Simulation summary

RhPtPd4, (001) film, about 13 Å thick (on the ordered crystal's own axes), with Ag for the outermost Pd by vdW-DF-C09 -> vacuum work function 4.6 eV
BaMn2Ge2 (I4/mmm), (100) surface, 6.0 Å film by HSEsol (remark: doubtful) -> vacuum work function 3.2 eV